First-principles data

With ωB97M-V/SMD//B3LYP-D4 with no outer waters, we obtain for [Au(SO4)2(H2O)2]- in aqueous media (square planar, singlet, ligand bound by 2 sulfuryl O; ligand, in any protonation state: sulfate) a WBO(Au–O, ligand sulfuryl) of 0.48 and a Wiberg bond index (WBI) of the Au–water bond of 0.34.